Relaxed structures from a DFT study of interstitial Mg at the perfect basal screw dislocation in AlN (P63mc)

They can include metastable forms and reference structures, such as a clean host or a free molecule. Learned potentials proposed many of the starting structures, and made any amorphous part.

The defect in the dipole's cell (Al288MgN288), relaxed in r2SCAN:
577
Lattice="16.2484 -14.9327 1.5532 16.1962 14.9327 -1.5536 0 0 12.4276" pbc="T T T"
N 22.722 7.195 -0.611
Al 10.136 7.757 -0.627
Al 22.725 5.299 -0.53
Al 20.93 7.782 -0.457
Al 11.978 10.176 -0.46
N 20.931 4.701 -0.378
Al 11.944 5.275 -0.399
N 11.931 7.171 -0.45
N 17.333 7.173 -0.363
Al 15.539 7.754 -0.36
N 15.545 9.645 -0.352
N 20.935 9.678 -0.434
Al 20.918 2.803 -0.267
N 15.541 4.679 -0.292
Al 17.331 5.279 -0.303
Al 17.335 10.251 -0.341
N 17.341 12.145 -0.26
N 11.928 2.192 -0.178
N 17.319 2.193 -0.16
Al 15.53 2.784 -0.157
Al 15.553 12.733 -0.23
Al 17.335 0.296 0.026
Al 30.935 0.298 -0.028
N 15.554 -0.299 0.085
Al 11.959 0.289 0.149
Al 15.553 -2.198 0.239
N 3.78 2.205 0.202
Al 20.929 -2.215 0.25
Al 29.059 2.78 0.333
N 11.961 -2.798 0.362
N 22.703 -2.827 0.375
N 10.202 -0.305 0.355
Al 22.732 -4.72 0.5
Al 10.177 -2.19 0.518
Al 7.441 2.79 0.514
N 25.404 2.281 0.632
N 7.439 4.689 0.567
N 10.16 -5.262 0.671
Al 25.437 5.242 0.753
N 26.394 -5.266 0.89
Al 26.513 -2.341 0.857
Al 9.225 5.275 0.937
N 9.214 7.181 0.913
Al 23.642 7.775 0.92
Al 6.533 -4.657 0.966
N 6.522 -2.759 0.989
N 23.624 4.706 1.014
N 26.655 -0.532 1.112
Al 23.655 2.8 1.063
N 20.024 7.186 1.107
Al 12.848 7.739 1.118
N 12.859 9.62 1.116
Al 20.025 10.262 1.136
N 28.261 -2.895 1.203
Al 4.733 -2.191 1.2
N 9.178 2.19 1.225
N 12.847 4.688 1.184
Al 14.644 5.269 1.248
Al 20.022 5.291 1.175
N 14.641 7.161 1.194
Al 18.23 7.769 1.185
N 18.233 9.664 1.205
Al 14.647 10.235 1.202
Al 6.484 0.329 1.326
N 20.003 2.193 1.309
N 18.231 4.69 1.255
N 14.653 12.126 1.3
Al 18.229 12.741 1.305
N 4.724 -0.294 1.404
N 14.628 2.193 1.414
Al 12.839 2.791 1.362
Al 18.218 2.793 1.369
N 31.817 -0.303 1.508
Al 1.141 0.303 1.508
Al 20.016 0.299 1.538
Al 28.236 0.25 1.492
N 23.722 -0.409 1.612
N 18.238 -0.303 1.591
Al 14.651 0.292 1.625
Al 18.245 -12.135 1.737
N 12.874 -0.303 1.718
N 14.665 -12.733 1.755
N 14.656 -2.793 1.814
N 20.035 -2.803 1.82
Al 18.244 -2.202 1.767
Al 4.683 2.807 1.794
N 18.253 -10.239 1.867
Al 14.655 -9.66 1.917
Al 20.044 -9.65 1.927
N 14.652 -7.762 1.945
Al 18.246 -7.172 1.925
N 18.247 -5.277 1.892
Al 14.653 -4.69 1.919
Al 20.041 -4.699 1.929
Al 23.555 -2.322 1.949
Al 12.865 -2.2 1.883
Al 9.224 0.276 1.901
N 6.441 2.185 1.942
N 28.126 2.155 1.878
N 12.864 -10.254 2.029
N 20.041 -7.76 1.989
Al 12.855 -7.177 2.045
N 12.863 -5.281 2.029
N 23.673 -5.264 2.107
N 9.235 -2.771 2.12
Al 6.504 5.271 2.108
Al 23.667 -7.178 2.184
Al 9.246 -4.671 2.234
Al 26.319 2.725 2.194
N 9.234 -7.77 2.257
N 26.351 4.656 2.29
Al 25.457 -4.672 2.405
N 25.423 -2.703 2.446
Al 25.477 -0.621 2.39
N 7.452 -5.252 2.492
Al 7.456 -2.18 2.528
N 10.155 4.686 2.537
N 22.718 7.199 2.492
Al 10.127 7.78 2.481
Al 22.713 5.306 2.564
Al 20.928 7.782 2.646
N 7.506 -0.284 2.734
N 22.68 2.182 2.676
N 20.922 4.7 2.727
Al 11.94 5.283 2.71
N 11.921 7.183 2.662
N 17.33 7.175 2.744
Al 15.537 7.76 2.749
N 20.934 9.678 2.671
Al 11.958 10.211 2.655
N 3.823 -2.776 2.753
Al 29.114 -2.216 2.8
Al 10.151 2.799 2.765
Al 20.906 2.802 2.825
N 15.541 4.681 2.815
Al 17.332 5.279 2.803
N 15.538 9.654 2.76
Al 17.329 10.253 2.767
N 17.324 12.149 2.848
N 11.927 2.191 2.929
N 17.325 2.192 2.947
Al 15.531 12.737 2.877
N 2.033 -0.294 3.037
N 29.147 -0.331 3.031
Al 3.811 0.313 3.007
Al 22.667 0.298 3.01
Al 15.534 2.785 2.951
N 20.901 -0.312 3.104
Al 17.343 0.294 3.133
Al 30.893 0.294 3.076
N 15.558 -0.3 3.192
N 17.348 -12.732 3.272
Al 15.555 -12.14 3.32
N 17.348 -2.789 3.338
Al 15.555 -2.198 3.345
Al 11.959 0.289 3.256
N 3.776 2.204 3.309
Al 17.35 -9.652 3.429
Al 17.348 -4.687 3.437
Al 20.927 -2.209 3.372
Al 29.035 2.781 3.427
N 15.56 -10.245 3.453
N 20.955 -10.227 3.482
N 17.349 -7.757 3.476
Al 15.551 -7.173 3.494
N 15.556 -5.277 3.473
N 20.941 -5.295 3.504
N 22.702 -2.85 3.534
N 11.96 -2.801 3.467
N 10.203 -0.306 3.462
Al 11.939 -9.673 3.608
N 11.942 -7.769 3.608
Al 20.945 -7.186 3.556
Al 11.955 -4.694 3.586
Al 22.73 -4.724 3.644
Al 10.178 -2.191 3.625
Al 7.441 2.789 3.62
N 22.751 -7.756 3.721
N 7.439 4.688 3.672
Al 10.147 -7.174 3.784
N 10.159 -5.27 3.773
N 26.468 -0.476 3.944
N 25.327 2.236 3.855
Al 25.429 5.272 3.853
N 26.375 -5.227 3.993
Al 9.223 5.277 4.041
N 9.213 7.181 4.016
Al 23.637 7.783 4.023
Al 6.534 -4.663 4.067
N 6.522 -2.763 4.092
N 23.612 4.733 4.118
Al 26.452 -2.309 4.156
Al 23.575 2.853 4.171
N 20.023 7.188 4.213
Al 12.84 7.758 4.228
N 12.842 9.647 4.225
Al 20.024 10.263 4.24
N 28.22 -2.841 4.328
Al 4.733 -2.192 4.305
N 9.177 2.188 4.331
N 12.848 4.686 4.287
Al 20.02 5.293 4.281
N 14.633 7.168 4.299
Al 18.229 7.771 4.29
N 18.233 9.666 4.309
Al 14.634 10.247 4.313
Al 6.484 0.328 4.432
N 20.016 2.198 4.423
N 18.231 4.69 4.362
Al 14.642 5.273 4.353
N 14.625 12.146 4.414
Al 18.227 12.743 4.407
N 4.724 -0.296 4.509
Al 28.12 0.273 4.546
N 14.629 2.192 4.52
Al 12.84 2.79 4.467
Al 18.225 2.792 4.478
N 23.482 -0.368 4.57
N 31.775 -0.299 4.617
Al 1.115 0.301 4.615
N 18.247 -0.297 4.706
Al 14.653 0.291 4.731
Al 20.031 0.302 4.652
Al 25.144 0.51 4.686
Al 18.24 -12.137 4.845
N 12.876 -0.304 4.824
N 14.641 -12.737 4.858
N 14.657 -2.793 4.919
N 20.035 -2.79 4.939
Al 18.244 -2.196 4.878
Al 4.681 2.805 4.9
N 18.252 -10.24 4.974
Al 14.65 -9.66 5.021
Al 20.043 -9.649 5.037
Al 18.247 -7.169 5.033
N 18.25 -5.274 5
Al 14.653 -4.689 5.024
Al 20.042 -4.689 5.039
Al 12.866 -2.201 4.988
Al 9.223 0.274 5.006
N 6.439 2.183 5.048
N 28.081 2.181 4.975
N 12.86 -10.255 5.134
N 14.649 -7.762 5.051
N 20.042 -7.757 5.1
Al 12.853 -7.175 5.145
N 12.862 -5.28 5.132
Al 23.64 -2.213 5.084
N 23.673 -5.267 5.233
N 9.236 -2.773 5.225
Al 6.501 5.265 5.213
Al 23.665 -7.173 5.302
Al 9.246 -4.674 5.338
N 9.229 -7.754 5.359
Al 26.312 2.827 5.367
N 26.351 4.72 5.391
N 7.451 -5.248 5.598
Al 25.458 -4.664 5.556
N 25.439 -2.741 5.643
Al 7.456 -2.184 5.633
N 10.155 4.682 5.641
N 22.716 7.216 5.6
Al 10.132 7.762 5.59
Al 22.705 5.329 5.68
N 7.505 -0.286 5.839
N 22.701 2.221 5.824
N 20.921 4.708 5.836
Al 11.942 5.276 5.815
N 11.925 7.17 5.766
N 17.331 7.176 5.849
Al 20.925 7.789 5.752
N 20.932 9.683 5.777
Al 11.929 10.249 5.765
N 3.821 -2.775 5.856
Al 29.081 -2.196 5.93
Al 10.151 2.796 5.87
Al 20.908 2.811 5.947
N 15.541 4.682 5.92
Al 17.332 5.28 5.909
Al 15.537 7.763 5.852
N 15.541 9.656 5.858
Al 17.331 10.255 5.871
N 17.328 12.151 5.95
N 11.928 2.188 6.034
Al 15.537 12.742 5.98
N 2.029 -0.293 6.133
N 29.011 -0.299 6.135
Al 3.808 0.311 6.108
N 17.326 2.196 6.054
Al 15.534 2.786 6.056
N 20.935 -0.289 6.243
Al 17.344 0.297 6.243
Al 22.708 0.327 6.151
Al 30.83 0.292 6.177
N 15.56 -0.298 6.299
N 17.335 -12.734 6.376
Al 15.543 -12.144 6.421
N 17.346 -2.787 6.445
Al 11.959 0.287 6.362
N 3.773 2.202 6.413
Al 17.347 -9.652 6.533
Al 17.347 -4.684 6.543
Al 15.555 -2.197 6.451
Al 20.939 -2.19 6.484
Al 29.036 2.798 6.526
N 15.556 -10.247 6.557
N 20.953 -10.232 6.588
N 17.347 -7.756 6.581
Al 15.551 -7.17 6.598
N 15.556 -5.274 6.578
N 20.955 -5.276 6.611
N 11.96 -2.8 6.573
N 10.203 -0.308 6.567
Al 11.945 -9.646 6.708
N 11.945 -7.75 6.713
Al 20.952 -7.175 6.663
Al 11.954 -4.693 6.691
N 22.728 -2.771 6.656
Al 10.177 -2.193 6.73
Al 7.44 2.785 6.725
N 22.747 -7.768 6.827
Al 22.742 -4.676 6.753
N 7.437 4.681 6.777
Al 10.146 -7.169 6.893
N 10.158 -5.266 6.88
Al 25.26 0.611 7.008
Al 25.429 5.278 6.98
N 26.384 -5.271 7.106
N 25.37 2.484 7.053
Al 9.221 5.267 7.146
N 9.209 7.165 7.122
Al 23.637 7.783 7.138
Al 6.534 -4.663 7.175
N 6.522 -2.762 7.198
N 23.599 4.782 7.237
Al 26.396 -2.112 7.326
Al 23.579 2.909 7.334
N 20.025 7.193 7.321
Al 12.844 7.754 7.322
N 12.852 9.643 7.309
Al 20.025 10.264 7.347
N 28.167 -2.787 7.448
Al 4.733 -2.193 7.409
N 9.177 2.187 7.437
N 12.85 4.68 7.392
Al 20.022 5.299 7.392
N 14.637 7.166 7.403
Al 18.23 7.771 7.396
N 18.234 9.665 7.413
Al 14.643 10.243 7.414
Al 6.483 0.327 7.537
N 20.012 2.21 7.539
N 18.233 4.694 7.47
Al 14.643 5.272 7.458
N 14.652 12.135 7.514
Al 18.232 12.744 7.51
N 4.723 -0.296 7.611
N 14.63 2.19 7.626
Al 12.841 2.786 7.572
Al 18.222 2.797 7.587
N 31.777 -0.294 7.696
Al 1.117 0.303 7.707
N 18.248 -0.294 7.815
N 23.679 -0.242 7.836
Al 14.653 0.29 7.837
Al 20.029 0.314 7.768
Al 28.201 0.33 7.811
Al 18.237 -12.136 7.946
N 12.875 -0.304 7.931
N 14.627 -12.739 7.96
N 14.657 -2.79 8.026
N 20.034 -2.788 8.042
Al 18.245 -2.194 7.984
N 26.48 -0.299 7.952
Al 4.68 2.804 8.003
N 18.251 -10.239 8.077
Al 14.652 -9.652 8.123
Al 20.042 -9.647 8.139
Al 18.247 -7.168 8.137
N 18.25 -5.273 8.105
Al 14.654 -4.686 8.13
Al 20.042 -4.686 8.144
Al 12.865 -2.201 8.094
Al 9.222 0.272 8.112
N 28.145 2.236 8.104
N 12.859 -10.237 8.232
N 14.652 -7.756 8.156
N 20.042 -7.755 8.202
N 12.863 -5.271 8.238
Al 23.668 -2.183 8.213
N 6.439 2.182 8.154
Al 12.858 -7.163 8.25
N 23.668 -5.281 8.329
N 9.236 -2.771 8.332
Al 6.5 5.259 8.316
Al 23.662 -7.182 8.401
Al 9.246 -4.673 8.446
N 9.231 -7.744 8.472
Al 26.391 2.9 8.495
N 26.379 4.777 8.53
Al 25.458 -4.686 8.639
N 7.449 -5.246 8.708
Al 7.455 -2.183 8.739
N 10.155 4.681 8.749
N 22.718 7.217 8.723
Al 10.138 7.745 8.686
N 25.418 -2.793 8.752
Al 22.712 5.328 8.809
N 7.504 -0.286 8.945
N 22.678 2.23 8.937
Al 11.945 5.27 8.918
N 11.933 7.163 8.866
Al 20.925 7.789 8.864
N 20.932 9.683 8.885
Al 11.956 10.207 8.864
N 3.825 -2.774 8.962
Al 29.114 -2.19 9.038
Al 10.151 2.794 8.977
N 15.542 4.68 9.026
N 20.923 4.719 8.95
Al 17.333 5.28 9.017
N 17.334 7.174 8.957
Al 15.54 7.757 8.957
N 15.547 9.648 8.962
Al 17.337 10.252 8.977
N 11.928 2.189 9.141
Al 20.903 2.824 9.065
N 17.345 12.146 9.056
Al 15.558 12.736 9.085
N 2.032 -0.291 9.232
Al 3.811 0.312 9.212
N 17.325 2.196 9.162
Al 15.533 2.784 9.163
N 29.171 -0.302 9.271
Al 30.918 0.302 9.298
Al 22.682 0.35 9.302
N 15.559 -0.298 9.407
N 20.932 -0.296 9.35
Al 17.344 0.298 9.35
N 17.338 -12.732 9.478
Al 15.547 -12.139 9.521
N 17.344 -2.787 9.549
Al 11.958 0.287 9.469
N 3.775 2.203 9.519
Al 17.349 -9.651 9.637
Al 17.347 -4.684 9.649
Al 15.553 -2.197 9.558
Al 20.939 -2.2 9.585
Al 25.475 0.275 9.592
N 15.558 -10.242 9.658
N 20.951 -10.233 9.692
N 17.348 -7.756 9.687
Al 15.553 -7.168 9.705
N 15.556 -5.273 9.685
N 20.949 -5.283 9.715
N 11.961 -2.798 9.681
N 22.717 -2.793 9.743
N 10.202 -0.306 9.674
Al 29.082 2.801 9.654
Al 11.972 -9.627 9.824
N 11.957 -7.735 9.821
Al 20.949 -7.18 9.767
Al 11.957 -4.691 9.8
Al 22.739 -4.69 9.842
Al 10.177 -2.192 9.838
Al 7.441 2.787 9.833
N 22.744 -7.777 9.929
N 7.438 4.686 9.886
Al 10.153 -7.161 10
N 10.16 -5.26 9.988
N 25.421 2.177 9.993
Al 25.438 5.326 10.084
N 26.399 -5.295 10.198
N 9.215 7.17 10.232
Al 23.634 7.801 10.249
Al 6.532 -4.657 10.283
N 6.522 -2.759 10.306
N 23.649 4.71 10.339
Al 9.225 5.268 10.255
Al 26.456 -2.234 10.357
Al 23.651 2.807 10.411
N 20.023 7.192 10.432
Al 12.851 7.733 10.427
N 12.867 9.612 10.417
N 28.23 -2.851 10.546
Al 4.733 -2.192 10.517
N 9.178 2.189 10.546
N 12.849 4.683 10.502
Al 20.02 5.299 10.504
N 14.645 7.158 10.511
Al 18.229 7.77 10.506
N 18.234 9.664 10.523
Al 14.653 10.231 10.518
Al 20.027 10.263 10.457
Al 6.484 0.327 10.644
N 20.007 2.2 10.645
N 18.232 4.692 10.578
Al 14.645 5.266 10.566
N 14.679 12.12 10.617
Al 18.236 12.741 10.623
N 26.597 -0.445 10.74
N 4.723 -0.294 10.719
N 14.628 2.191 10.733
Al 12.839 2.788 10.68
Al 18.22 2.795 10.696
N 31.827 -0.301 10.818
Al 1.147 0.305 10.822
N 18.249 -0.298 10.923
N 23.732 -0.29 10.859
Al 14.65 0.291 10.944
Al 20.029 0.307 10.876
Al 28.249 0.27 10.872
N 12.873 -0.303 11.038
N 14.67 -12.73 11.076
Al 18.239 -12.135 11.051
N 14.656 -2.791 11.133
N 20.025 -2.795 11.141
Al 18.24 -2.199 11.089
Al 4.681 2.805 11.111
N 18.251 -10.238 11.183
Al 14.667 -9.65 11.235
Al 20.042 -9.65 11.245
Al 18.246 -7.171 11.244
N 18.246 -5.276 11.211
Al 14.655 -4.687 11.239
Al 20.038 -4.694 11.247
Al 12.864 -2.2 11.203
Al 9.223 0.274 11.22
N 28.154 2.193 11.198
N 12.88 -10.236 11.347
N 14.657 -7.755 11.265
N 20.041 -7.759 11.307
N 12.864 -5.271 11.35
Al 23.689 -2.218 11.271
N 6.44 2.184 11.262
Al 12.862 -7.164 11.364
N 23.664 -5.305 11.421
N 9.236 -2.77 11.441
Al 6.502 5.264 11.428
Al 23.661 -7.199 11.5
Al 26.375 2.819 11.521
N 9.226 -7.719 11.583
Al 9.248 -4.671 11.555
N 26.37 4.711 11.582
Al 25.455 -4.734 11.718
N 7.448 -5.235 11.817
N 25.43 -2.858 11.794
Al 7.455 -2.182 11.848
N 10.155 4.685 11.859
N 22.694 2.177 12.018
N 3.828 -2.776 12.072
Al 29.15 -2.215 12.128
N 7.504 -0.285 12.053
Al 10.151 2.797 12.086
Al 3.817 0.314 12.325
Mg 25.441 0.3 12.258
N 2.043 -0.294 12.351
N 29.205 -0.329 12.36
Al 22.726 0.3 12.359
N 20.96 -0.31 12.452
N 17.354 -12.731 12.591
Al 15.565 -12.135 12.64
Al 17.354 -9.65 12.749
N 17.344 -2.791 12.657
N 15.565 -10.241 12.773
N 20.952 -10.23 12.8
N 17.35 -7.756 12.796
Al 15.554 -7.171 12.816
N 15.555 -5.276 12.794
N 20.943 -5.293 12.82
Al 17.346 -4.688 12.757
Al 11.963 -9.65 12.924
N 11.95 -7.752 12.928
Al 20.946 -7.187 12.874
Al 11.957 -4.691 12.91
N 22.747 -7.768 13.042
Al 10.152 -7.163 13.116
